Calculated properties

Crystal, Symmetry, System, Theory, Shear modulus of elasticity [GPa], Young's modulus [GPa]
Ag16Zn8Sn7VTe8S24, Cm, -, r2SCAN+rVV10, 16, 45
GaO5SbSr, "P-1, No. 2", without spin polarization, r2SCAN, 51.3, 132
B2Mn2Sc, "I4/mmm, No. 139", -, r2SCAN, 121, 283
In7GeIrO8, F-43m, -, r2SCAN, 52, 139
δ-InNi, "Pm-3m, No. 221", -, r2SCAN, 46, 125
Y4AlSe3, Pm-3m, -, r2SCAN+rVV10, 46, 114
NaNbS2, P63/mmc, -, r2SCAN+rVV10, 57, 140
BFeV, "Pnma, No. 62", -, r2SCAN, 181, 439
TiW2, "P-3m1, No. 164", -, r2SCAN, 86, 231
Cu2SnSeS2, Cmc21, -, r2SCAN, 27, 73
Cr4GaNi15, "P4/mmm, No. 123", -, r2SCAN, 95, 245
C3N2Ti8, "C2/m, No. 12", -, PBEsol, 119, 294